Calculated properties

formula  space group  case  functional  result
Ir3Cu2  R-3m  (10-11) surface plane, 4.6 Å film  r²SCAN  film thickness measured between the outermost atomic centers 4.103 Å
K2Sn2S5  C2/c  Cl substituting for S (site 1 of 3), 1 in 20  r²SCAN  net μ_spin per cell 1 Bohr magnetons; highest spin moment of any atom 0.109 Bohr magnetons